Simulation summary

B2GP-PLYP-D3(BJ)//ωB97X-D3(BJ) run on gaseous Cr(CO)4(PF3)⁺, doublet, cation of: tetracarbonyl(trifluorophosphine)chromium (remark: a ground state's spin is unsure) finished: electronic energy of the quartet relative to the doublet = 0.45 eV
B2GP-PLYP-D3(BJ)//ωB97X-D3(BJ) run on gaseous Ni(OH)(dmamp)⁺, doublet, cation of: (1-dimethylamino-2-methyl-2-propoxo)(hydroxo)nickel (remark: spin-contaminated) finished: electronic energy of the quartet relative to the doublet = 0.23 eV